## copper chromium sulfide CuCrS2 (R3m), Pd incorporated on the Cu sublattice, sublattice concentration 1/7
DFT-PBEsol results
a-axis lattice constant: 3.463 Å
lattice parameter c: 18.18 Å
mean distance between the dopant and its 4 nearest neighbours: 2.373 Å
volumetric strain based on volume per atom: 0.334 %

## lanthanum copper indium oxide LaCu2InO4 (C2/m), at a (001) biaxial strain of +2%, indices referred to the ordered structure's axes
DFT-PBE results
computed maximum gap around the Fermi energy: 0.943 eV
computed energy gap between occupied and unoccupied states: 0.943 eV

## cubic ScN
DFT-PBEsol results
a-axis lattice constant: 4.472 Å
calculated density: 4.378 g/cm^3
average nearest-neighbor distance: 2.236 Å
avg. distance from N to its 6 NNs: 2.236 Å
expt.: a = 4.502 Å (rocksalt), density = 4.298 g/cm³ (X-ray)

## cesium lanthanum sulfide CsLaS2 (R-3m), at a (0001) biaxial strain of +2%, indices referred to the ordered structure's axes
DFT-r2SCAN results
computed maximum gap around the Fermi energy: 2.863 eV
computed energy gap between occupied and unoccupied states: 2.863 eV

## Mg-Ag compound MgAg (P4/mmm), Cd incorporated on the Ag sublattice, (001)-oriented, in-plane biaxial strain of +1.5%, 1 of 16 sites doped
DFT-PBE results
energy of substitution: 0.30 eV

## gallium sulfide GaS (P63mc), free-standing 2D crystal, 1L
SevenNet-l3i5+D3(BJ) (machine-learned potential) results
cleavage energy E_cl: 0.29 J m-2

## ordered PdGe0.5Si0.5 (P21), (100) facet, film thickness 14.8 Å
DFT-r2SCAN results
average DOS within approximately ±0.2 eV of the Fermi level: 0.348 states/eV per atom

## Ge5C3 (P-43m)
PBE0 results
computed bandgap: 0.00 eV